[GW (G₀W₀@PBE)] WSTe in P63mc: theoretical direct band gap = 1.851 eV